Within r2SCAN with HSE06 band edges, V_Ga in Sr3Ga2P4 (C2/c) (in the growth that favours it most) is found to have a formation energy E_f of the defect with charge +3 for a Fermi level at the top of the valence band of 0.96 eV, a formation energy E_f of the defect with charge +2 for a Fermi level at the top of the valence band of 1.40 eV, a formation energy E_f of the defect with charge +1 for a Fermi level at the top of the valence band of 1.36 eV, a formation energy E_f of the defect with charge 0 for a Fermi level at the top of the valence band of 2.29 eV, a formation energy E_f of the defect with charge -1 for a Fermi level at the top of the valence band of 3.05 eV and a formation energy E_f of the defect with charge -2 for a Fermi level at the top of the valence band of 3.86 eV.
Ca_La in lanthanum calcium oxyborate (Cm) (in the growth that favours it most) was studied in r2SCAN with HSE06 band edges (remark: further charges may be stable), where its formation energy E_f of the defect with charge 0 for a Fermi level at the top of the valence band equals 1.18 eV and its formation energy E_f of the defect with charge -1 for a Fermi level at the top of the valence band equals 2.54 eV.